First-principles data

Task: estimate the HSE06 result for N on O's site next to interstitial H in InGaZnO4 (space group P2/m) (with its cations ordered, on the O site with 2 Ga + 2 Zn neighbours at a mean 2.03 Å, net spin 1 μB at charge +3 and 0 μB at charge +2, in a metastable form at charge +2) (remark: one charge is never the lowest (negative U); the pair isn't bound at some charges; such energies were too low in their lab check).
Answer: classical (Franck-Condon) emission energy for radiative electron capture at charge +3 0.54 eV and vertical hole photoionization energy of the defect in charge state +3 2.48 eV

Task: estimate the HSE06 result for Au on Ti's site in rutile TiO2 (space group P42/mnm) (net spin 1 μB at charge -2 and 0 μB at charge -3, in a metastable form at charge -2) (remark: depends on the cell's size; the host also self-traps holes; a lower state was found; such energies were too low in their lab check).
Answer: vertical emission energy for recombination of a valence band hole with the defect in charge state -3 1.76 eV and vertical hole photoionization energy of the defect in charge state -2 3.21 eV

Q: What does HISS give for an oxygen divacancy in ordered Hf0.5Zr0.5O2 (space group Pc, No. 7) (Hf2Zr2-coordinated O site (⟨d⟩ 2.19 Å) and Hf2Zr2-coordinated O site (⟨d⟩ 2.19 Å), net magnetization 0 μB at charge 0, 1 μB at charge -1, charge 0 in a metastable form) (remark: one charge is never the lowest (negative U); the host also self-traps holes; such values missed their lab check)?
A: The vertical emission energy for recombination of a valence band hole with the defect in charge state -1 is 4.89 eV and the vertical hole photoionization energy of the defect in charge state 0 is 6.39 eV.

Q: What does r2SCAN give for an antimony substitutional on yttrium in cubic yttrium(III) oxide (on Y bonded to 6 O at 2.28 Å on average, magnetization 1 μB per cell at charge +1 and 0 μB per cell at charge 0) (remark: one charge is never the lowest (negative U); the host also self-traps holes; such energies were too low in their lab check)?
A: The vertical emission energy for recombination of a valence band hole with the defect in charge state 0 is 0.72 eV and the vertical hole photoionization energy of the defect in charge state +1 is 3.28 eV.

Q: What does HSE06 give for interstitial nitrogen in 3C-carborundum (space group F-43m, No. 216) (overall spin moment 0 μB when the defect charge is +1, 1 μB when it is 0) (remark: the spin is unsure; such energies were too low in their lab check)?
A: The classical (Franck-Condon) emission energy for radiative electron capture at charge +1 is 0.61 eV, the vertical electron photoionization energy of the defect in charge state 0 is 1.54 eV, the vertical emission energy for recombination of a valence band hole with the defect in charge state 0 is 0.68 eV and the vertical hole photoionization energy of the defect in charge state +1 is 1.62 eV.

Q: What does HISS give for a complex of an oxygen vacancy and a calcium substitutional on hafnium in monoclinic hafnium dioxide (space group P21/c, No. 14) (O site surrounded by 3 Hf atoms averaging 2.08 Å away, m_tot(q = -1) = 1 μB, m_tot(q = -2) = 0 μB, q = -2 not in its ground-state configuration) (remark: the host also self-traps holes; such values missed their lab check)?
A: The vertical emission energy for recombination of a valence band hole with the defect in charge state -2 is 4.64 eV.

Task: estimate the r2SCAN result for a platinum substitutional on zirconium in baddeleyite (zirconium oxide) (overall spin moment 0 μB when the defect charge is 0, 1 μB when it is -1) (remark: one charge is never the lowest (negative U); such energies were too low in their lab check).
Answer: classical (Franck-Condon) emission energy for radiative electron capture at charge 0 0.27 eV and vertical electron photoionization energy of the defect in charge state -1 2.77 eV

Q: What does DD-r2SCAN give for Mg on Al's site next to a vacancy of Al in wurtzite AlN (space group P63mc) (net spin 2 μB at charge -2 and 1 μB at charge -3) (remark: the pair isn't bound at some charges; such values missed their lab check)?
A: The classical (Franck-Condon) emission energy for radiative electron capture at charge -2 is 2.33 eV, the vertical electron photoionization energy of the defect in charge state -3 is 4.00 eV, the vertical emission energy for recombination of a valence band hole with the defect in charge state -3 is 2.65 eV and the vertical hole photoionization energy of the defect in charge state -2 is 4.32 eV.

Q: What does DD-r2SCAN give for a gallium substitutional on germanium in rutile germanium oxide (overall spin moment 1 μB when the defect charge is 0, 0 μB when it is -1) (remark: such values missed their lab check)?
A: The classical (Franck-Condon) emission energy for radiative electron capture at charge 0 is 2.60 eV and the vertical hole photoionization energy of the defect in charge state 0 is 2.40 eV.

Task: estimate the r2SCAN result for a complex of substitutional platinum and substitutional indium in elemental silicon (overall spin moment 0 μB when the defect charge is +1, 1 μB when it is 0) (remark: such energies were too low in their lab check).
Answer: classical (Franck-Condon) emission energy for radiative electron capture at charge +1 0.42 eV, vertical electron photoionization energy of the defect in charge state 0 0.61 eV, vertical emission energy for recombination of a valence band hole with the defect in charge state 0 0.16 eV and vertical hole photoionization energy of the defect in charge state +1 0.35 eV

Q: What does HSE06 give for Ag on Ga's site in zinc-blende GaP (space group F-43m) (net spin 3 μB at charge +1 and 2 μB at charge 0) (remark: the spin is unsure; such energies were too low in their lab check)?
A: The classical (Franck-Condon) emission energy for radiative electron capture at charge +1 is 2.09 eV and the vertical hole photoionization energy of the defect in charge state +1 is 0.17 eV.

Q: What does HSE06 give for Zn on Ga's site next to a vacancy of Ga in wurtzite GaN (space group P63mc) (net spin 2 μB at charge -2 and 1 μB at charge -3, in a metastable form at charge -3) (remark: the pair isn't bound at some charges; such energies were too low in their lab check)?
A: The classical (Franck-Condon) emission energy for radiative electron capture at charge -2 is 0.35 eV, the vertical electron photoionization energy of the defect in charge state -3 is 1.56 eV, the vertical emission energy for recombination of a valence band hole with the defect in charge state -3 is 1.66 eV and the vertical hole photoionization energy of the defect in charge state -2 is 2.86 eV.

Task: estimate the r2SCAN result for Os on Ga's site in β-Ga2O3 (space group C2/m) (on the Ga site with 6 O neighbours at a mean 2.00 Å, net spin 2 μB at charge +1 and 1 μB at charge 0) (remark: the host also self-traps holes; such energies were too low in their lab check).
Answer: vertical emission energy for recombination of a valence band hole with the defect in charge state 0 1.89 eV

Task: estimate the HSE06 result for a carbon substitutional on oxygen in α-aluminium oxide (total magnetization (μB): 0 for q = +6, 1 for q = +5, metastable minimum for q = +5) (remark: it has rearranged away from the named sites; one charge is never the lowest (negative U); the same atoms are lower as another defect; an unsure charge correction; such energies were too low in their lab check).
Answer: classical (Franck-Condon) emission energy for radiative electron capture at charge +6 3.63 eV, vertical electron photoionization energy of the defect in charge state +5 7.29 eV, vertical emission energy for recombination of a valence band hole with the defect in charge state +5 0.82 eV and vertical hole photoionization energy of the defect in charge state +6 4.49 eV

Task: estimate the HSE06 result for a complex of a germanium vacancy and a boron substitutional on germanium in zinc blende Si0.5Ge0.5 (space group F-43m, No. 216) (chemically ordered alloy, total spin moment of 1 μ_B in the 0 charge state and 0 μ_B in the -1 charge state) (remark: the same atoms are lower as another defect; the spin is unsure; a lower electronic state was found; such energies were too low in their lab check).
Answer: classical (Franck-Condon) emission energy for radiative electron capture at charge 0 0.43 eV and vertical hole photoionization energy of the defect in charge state 0 0.66 eV

Q: What does r2SCAN give for a complex of interstitial fluorine and an aluminum substitutional on silicon in alpha-quartz silicon dioxide (overall spin moment 1 μB when the defect charge is +1, 0 μB when it is 0) (remark: the same atoms are lower as another defect; one charge would lose its carrier to a band; depends on the cell's size; such energies were too low in their lab check)?
A: The classical (Franck-Condon) emission energy for radiative electron capture at charge +1 is 6.32 eV and the vertical hole photoionization energy of the defect in charge state +1 is 0.29 eV.

Task: estimate the r2SCAN result for P on In's site in zinc-blende InP (space group F-43m) (net spin 0 μB at charge +2 and 1 μB at charge +1) (remark: such energies were too low in their lab check).
Answer: classical (Franck-Condon) emission energy for radiative electron capture at charge +2 0.10 eV, vertical electron photoionization energy of the defect in charge state +1 0.77 eV, vertical emission energy for recombination of a valence band hole with the defect in charge state +1 0.26 eV and vertical hole photoionization energy of the defect in charge state +2 0.93 eV

Q: What does HISS give for a cobalt substitutional on magnesium in magnesia (total magnetization (μB): 0 for q = +1, 1 for q = 0, metastable minimum for q = 0) (remark: the spin is unsure; a lower electronic state was found; such values missed their lab check)?
A: The classical (Franck-Condon) emission energy for radiative electron capture at charge +1 is 3.25 eV, the vertical electron photoionization energy of the defect in charge state 0 is 6.73 eV, the vertical emission energy for recombination of a valence band hole with the defect in charge state 0 is 1.08 eV and the vertical hole photoionization energy of the defect in charge state +1 is 4.56 eV.

Q: What does HSE06 give for a carbon substitutional on oxygen in hexagonal lanthanum(III) oxide (total magnetization (μB): 1 for q = +1, 2 for q = 0, metastable minimum for q = +1) (remark: one charge is never the lowest (negative U); a lower electronic state was found; such energies were too low in their lab check)?
A: The classical (Franck-Condon) emission energy for radiative electron capture at charge +1 is 2.73 eV and the vertical electron photoionization energy of the defect in charge state 0 is 4.26 eV.

Task: estimate the HISS result for Mg on C's site next to a vacancy of C in C (space group Fd-3m) (net spin 3 μB at charge -1 and 2 μB at charge -2) (remark: the spin is unsure; such values missed their lab check).
Answer: classical (Franck-Condon) emission energy for radiative electron capture at charge -1 2.31 eV, vertical electron photoionization energy of the defect in charge state -2 2.71 eV, vertical emission energy for recombination of a valence band hole with the defect in charge state -2 3.31 eV and vertical hole photoionization energy of the defect in charge state -1 3.71 eV

Q: What does DD-r2SCAN give for a complex of interstitial oxygen and a hafnium substitutional on silicon in β-trisilicon tetranitride (space group P63/m, No. 176) (total magnetization (μB): 1 for q = -1, 0 for q = -2, metastable minimum for q = -1) (remark: one charge is never the lowest (negative U); such values missed their lab check)?
A: The classical (Franck-Condon) emission energy for radiative electron capture at charge -1 is 3.42 eV, the vertical electron photoionization energy of the defect in charge state -2 is 5.39 eV, the vertical emission energy for recombination of a valence band hole with the defect in charge state -2 is 1.56 eV and the vertical hole photoionization energy of the defect in charge state -1 is 3.53 eV.

Task: estimate the r2SCAN result for Sc on Sn's site in rutile SnO2 (space group P42/mnm) (net spin 1 μB at charge 0 and 0 μB at charge -1) (remark: depends on the cell's size; such energies were too low in their lab check).
Answer: classical (Franck-Condon) emission energy for radiative electron capture at charge 0 1.37 eV and vertical hole photoionization energy of the defect in charge state 0 0.41 eV

Q: What does DD-r2SCAN give for a tellurium substitutional on oxygen in bixbyite indium sesquioxide (overall spin moment 1 μB when the defect charge is +5, 0 μB when it is +4) (remark: one charge is never the lowest (negative U); it has rearranged away from the named sites; an unsure charge correction; the host also self-traps holes; such values missed their lab check)?
A: The vertical emission energy for recombination of a valence band hole with the defect in charge state +4 is 0.07 eV and the vertical hole photoionization energy of the defect in charge state +5 is 1.99 eV.